First-principles data

a-InGaZnO₄, Zn atom (bonded to 4 O; 2.83 Å from the defect) at interstitial H (charge -1; as a hydroxyl; nearest metals Zn at 2.2 Å, Ga at 2.2 Å, Ga at 2.6 Å, Zn at 2.8 Å and In at 3.1 Å) by HSE06 on r2SCAN geometries (remark: such values missed their lab check; a learned potential made the glass; metals trap two of the electrons, and in HSE06 such forms are almost never as stable as charge +1; includes a lasting rearrangement of the glass) -> ⁶⁷Zn quadrupole coupling C_Q (eQV_zz/h) 29.1 MHz
amorphous In-Ga-Zn oxide (In:Ga:Zn = 2:1:2), Zn atom (bonded to 4 O; 2.38 Å from the defect) at interstitial H (charge +1; as a hydroxyl; nearest metals Zn at 2.4 Å, Zn at 2.5 Å, In at 2.8 Å, Ga at 3.0 Å and In at 3.1 Å) by HSE06 on r2SCAN geometries (remark: such values missed their lab check; a learned potential made the glass) -> ⁶⁷Zn quadrupole coupling C_Q (eQV_zz/h) -20.1 MHz